Simulation summary

Au8In [C2/m], (100) surface, 12.9 Å film | HSE12s | theoretical E_gap 0.00 eV